| compound | case | theory | remark | segregation energy at the most stable site, relative to an interstitial site in bulk Al3Sc (negative = favourable) [eV] |
|---|---|---|---|---|
| interstitial F at the Σ3 (112)[1-10] symmetric tilt grain boundary in L12 Al3Sc | one solute atom per 1.64 nm² | RPBE | not checked against measurements | -1.01 |